Simulation summary

r2SCAN predicts that Si5C3 (P-43m) (remark: without LO-TO splitting) has a highest-frequency Γ mode without LO–TO splitting of 688 1/cm. PBE0@PBE predicts that HfWO5 (Pmn21) (+1% biaxial strain in the (010) plane) has a calculated band gap of 2.91 eV.